With HISS+SOC, we obtain for Ti6TeS (No. 6) (remark: doubtful: it includes the strain energy of another functional's geometry) a configurational energy relative to the ordered Amm2 structure containing 0% unlike pairs of 6.718 meV per atom.